First-principles data

| Crystal | Space group | System | Functional | Remark | Ionisation energy [eV] |
|---|---|---|---|---|---|
| Hf3S2SeTe3 | R3 | sheet, 4 layers | HSE06+D3(BJ) | doubtful: this k-mesh is coarse for a metal | 4.98 |
| Al2O3 | P21/c | (010) surface, 18.0 Å film | mBEEF | - | 7.77 |
| calcium iodide (CaI2) | R-3m, #166 | atomically thin sheet, 2 monolayers | HSE06+D3 | - | 7.42 |
| Li2HfCl6 | - | Br substituting for Cl in a sheet, 1 in 24 | r²SCAN | - | 8.25 |
| RbKMgH4 | I4mm | (100) surface, 10.1 Å film | LDA | - | 3.39 |
| Cs2TlMnCl6 | Fm-3m | (110) surface, 7.5 Å film | HSE06 | - | 6.89 |
| Cu2CrS4 | - | Au substituting for Cu in a sheet, 1 in 8 | HISS | - | 6.15 |
| mercury zinc selenide (HgZn2Se3) | Cc, #9 | (010) slab, 12.3 Å slab | r²SCAN | - | 5.81 |